r²SCAN+rVV10 run on α-cristobalite SiO2(101) with 4.9 Q3 silanols (single Si-OH) per nm², reaction O-SiH2(NEt2)* + OH → O-SiH(NEt2)(OH)* + H (ligand's substitution by a radical; following O-H* + SiH2(NEt2)2 → O-SiH2(NEt2)* + HNEt2; the grafted Si is bonded to one O of the surface), 1.63 nm² cell (remark: not checked against measurements) finished: reaction energy after desorption of the gaseous product, relative to the separated reactants = -1.84 eV, energy of the adsorbed products relative to the separated reactants, before desorption = -1.70 eV
r²SCAN ΔSCF on r²SCAN+rVV10 geometries run on clean monoclinic HfO2(-111) slab, Si atom (bonded to 2 H and 2 N, and to O of the surface) of intact adsorbed SiH2(NHtBu)2, coverage 0.76 per nm² (remark: not checked against measurements; at best metastable, as a reacted form is lower) finished: core-level Si 2p3/2 binding-energy shift (relative to Si bonded to 2 H and 2 N in gaseous SiH2(NHtBu)2) = 0.54 eV, initial-state part of the Si 2p3/2 shift (relative to Si bonded to 2 H and 2 N in gaseous SiH2(NHtBu)2) = 1.96 eV, final-state (screening) part of the Si 2p3/2 shift (relative to Si bonded to 2 H and 2 N in gaseous SiH2(NHtBu)2) = -1.42 eV
ωB97M-V//r²SCAN+rVV10 run on Hf(NEtMe)4 adsorbed on bare bixbyite Y2O3(111), coverage 0.52 per nm², intact (remark: not checked against measurements) finished: electronic adsorption energy ΔE_ads, exothermic negative = -3.52 eV
DD-PBE0 on HSE06 geometries run on α-GaN, Rh interstitial, charge +2, spin 1/2, about Cs symmetry, nucleus: N with 4 Ga at 1.95 to 2.02 Å and 1 Rh at 2.41 Å, 2.41 Å from the atom with the most spin finished: ¹⁴N isotropic hyperfine coupling constant = 44.4 MHz, ¹⁴N anisotropic hyperfine constant b (A∥ = a + 2b) = 6.88 MHz, quadrupolar coupling constant CQ for nitrogen-14 = -0.70 MHz, N↑ − N↓ in the atom's Voronoi cell = 0.139 electrons
r²SCAN+rVV10 run on BCl3 adsorbed on AlN(10-10) carrying a single OH on every top-layer Al and a single H on every top-layer N, coverage 1.08 per nm², intact (remark: the surface is metastable, as it has a lower form; a bond of the surface opens) finished: net QTAIM charge of the adsorbate = 0.00 e, adsorbate-induced shift of the vacuum level = 1.28 eV
rev-vdW-DF2 run on CCHCHCHC* → CHCHC* + CHC* on Ir(100) (remark: this method missed its lab check) finished: forward barrier Ea,fwd, referenced to the adsorbed reactant = 1.18 eV
ωB97X-D3(BJ) run on gas-phase oxidative addition of HCl to Mo(CH2CHCHCH2)2 to form MoH(CH2CHCHCH2)2Cl finished: Hirshfeld atomic charge on molybdenum in reactant 1 = 0.45 e, length of the reacting Cl–H bond in the second reactant = 1.28 angstrom, Mayer bond order of the reacting Cl-H bond in the second reactant = 0.99, Cl Hirshfeld charge (reactant 2) = -0.13 e
r2SCAN run on amorphous In-Ga-Zn oxide (In:Ga:Zn = 1:4:1), Ga atom (bonded to 4 O; 3.58 Å from the defect) (the higher in coupling of 2 such) at an O vacancy (charge +2; the missing O was bonded to 2 Ga and 2 Zn; nearest metals Ga at 2.0 Å, Zn at 2.4 Å, Ga at 2.8 Å, Zn at 2.9 Å and Zn at 3.3 Å) (remark: such values missed their lab check; a learned potential made the glass) finished: ⁷¹Ga C_Q = 33.4 MHz, EFG asymmetry parameter η = 0.71
rev-vdW-DF2 run on CH2CHCHCCH2* → CH2CCHCCH2* + H* on Al/Cu-terminated η2-CuAl(001) (axes b < c < a) (remark: not checked against measurements) finished: energy change of the surface reaction, each species adsorbed on its own = 0.68 eV
CCSD(T)//ωB97X-D3(BJ) run on gas-phase dissociative electron attachment e⁻ + PH(NEtMe)2 → P(NEtMe)2 + H⁻ (remark: not checked against measurements) finished: thermochemical threshold at 0 K = 2.54 eV
r²SCAN + one-dimensional multiphonon theory with HSE06 coupling run on alpha-Al2O3 [R-3c], complex of an O vacancy and C at the Al position, net spin 1 μB at charge +2 and 0 μB at charge +1 (remark: one charge is never the lowest (negative U); a lower electronic state was found; one vibration describes it poorly; other routes probably dominate; depends on where the coupling is taken; such values missed their lab check badly, and real capture can be far faster) finished: direct NMP electron capture cross section, 300 K, charge state +2 = 2.1e-20 cm²
r²SCAN+rVV10 run on Rh(111)/double-layer graphene coincidence interface containing Cu, most stable site, one solute atom per 0.81 nm², matched at 13:16 surface cells, rotated by 13.9°, graphene strained by -1.6% and -1.6% (remark: an idealized interface, with no sites tried inside the graphene) finished: closest Cu-Rh separation at the solute atom = 2.65 angstrom, closest Cu-C separation at the solute atom = 3.38 angstrom, Bader charge on the Cu solute atom = 0.18 e, Hirshfeld magnetic moment of the Cu solute = 0.00 Bohr magnetons, Voronoi cell volume of the Cu solute = 16.3 Å3
ωB97M-V/SMD//B3LYP-D4 with no outer waters run on aqueous [RuO2(C2H3O2)(OH)(H2O)], trigonal bipyramidal, triplet, ligand bound by 1 carboxyl O; ligand, in any protonation state: acetate finished: spin population at the Ru center = 0.89
HSE06//r²SCAN+rVV10 run on reconstructed hydroxylated tetragonal SrTiO3(001), SrO-terminated, with OH bridging two Sr and lattice OH, after replacing 5.0 OH per nm² by Br, removal of one surface atom as SrBr2(g), 1.21 nm² cell (remark: not checked against measurements; a rebuilt layer, which a real surface needn't reach; an upper bound) finished: ΔE_rem (minimum over sites found, any ligands supplied by the surface) = 2.97 eV
RPBE ΔSCF on r²SCAN+rVV10 geometries run on bare Mo(110) surface, C atom (bonded to 3 C, and to Mo of the surface) of intact adsorbed Ru(EtCp)2, coverage 0.89 per nm² (remark: not checked against measurements; partly dissociated, with a bond stretched by over 18%) finished: core-level C 1s binding-energy shift (relative to C bonded to 3 C and Ru in gaseous Ru(EtCp)2, after adding the adsorbate-free surface's work function) = -0.89 eV
ωB97M-V//ωB97X-D3(BJ) run on gas-phase dissociation Zr(NMe2)3(SMe)⁻ → Zr(NMe2)3 + SMe⁻ (remark: not checked against measurements) finished: energy change on dissociation at 0 K = 2.08 eV
r²SCAN on r²SCAN+rVV10 geometries run on bare Pt(111), W atom (in F5W; bonded to 5 F, and to Pt of the surface) of the adsorbed product of the step WF6 → WF5* + F*, coverage 0.94 per nm² (remark: the program warned about the relaxation's electronic state; the product may have lower forms) finished: Bader effective charge of tungsten in the ground state = 3.10 e, q_Bader(W) with the core hole (hole charge included) = 2.71 e, Bader electron gain ΔN of the adsorbate in response to core ionization (overestimates the transferred charge) = 1.14
optB86b-vdW on r²SCAN geometries run on Ta2N [P-31m], Rh diffusing by the vacancy mechanism, on Ta's site, paired with a vacancy of Ta (remark: not checked against measurements) finished: Eb(solute–vacancy), with Eb > 0 for attraction = 0.42 eV
HSE06 run on wurtzite ZnO, complex of a Zn vacancy and Cd at the Zn position, in the lowest form on its migration path (remark: a rival form or path lies close; not checked against measurements) finished: charge-state -2 relaxation volume, Fermi level pinned to the valence band edge = 8.9 Å3, relaxation volume at charge -2, Fermi level at the bottom of the conduction band = 3.7 Å3
r²SCAN on HSE06 geometries run on 4H-SiC, complex of vanadium at the Si position and Ga at the Si position, 4H polytype, charge -1, spin 1/2, on the hexagonal site of Si and the quasi-cubic site of Si, about Cs symmetry, nucleus: Ga with 4 C at 1.99 to 2.02 Å, part of the defect, 3.08 Å from the atom with the most spin finished: ⁶⁹Ga quadrupole coupling constant = 12.5 MHz, N↑ − N↓ in the atom's Voronoi cell = -0.003 electrons
PW6B95-D3(BJ)//ωB97X-D3(BJ) run on product complex of the gas-phase silylation Ru(acac)2(CO)2 + SiH2Cl2 → Ru(SiHCl2)(acac)(CO)2 + Hacac, singlet; Hacac: acetylacetone (enol), acac: acetylacetonate (remark: not checked against measurements) finished: relative enthalpy ΔH at 298 K (isolated reactants taken as zero) = -73.6 kJ mol⁻¹
PBEsol ΔSCF on HSE06 geometries run on bilayer of a-Al2O3 on top of a-InGa3Zn2O8, added O atom (bonded to 1 O at 1.46 Å and 3 Al at 2.05 to 2.12 Å; 2.9 Å into the amorphous Al2O3 from the interface) at interstitial O (charge 0; 2.9 Å into the amorphous Al2O3 from the interface) in a stack (remark: atoms' shifts narrowly missed their lab check; one small model of the interface; includes a wider rearrangement of the stack; a final state kept from drawing electrons into an empty level) finished: O 1s core-level shift with respect to the mean binding energy in the interior of a-Al2O3 without the defect = 1.41 eV, initial-state contribution to the O 1s core-level shift relative to the mean line position inside defect-free amorphous Al2O3 = 1.88 eV, final-state contribution to the O 1s core-level shift relative to the mean line inside defect-free amorphous Al2O3 = -0.47 eV
HSE06 run on Ga3AlP4 [P-43m], Cu at the Al position, an ordered alloy (remark: this method missed its lab check on levels) finished: luminescence band width at 300 K for capture of an electron by the defect with charge -1 = 0.25 eV
r2SCAN run on zinc-blende GaAs [F-43m], complex of a H interstitial and Se at the As position, charge 0, C3v symmetry, local vibrational mode: the 2nd highest of 2, a bend or wag of H across its bond to Ga, 2-fold degenerate finished: deuterium isotopic shift Δν in the harmonic approximation (D substituted for the defect H) = -217.5 cm⁻¹, ν(H)/ν(D) (harmonic, H → D at the defect) = 1.407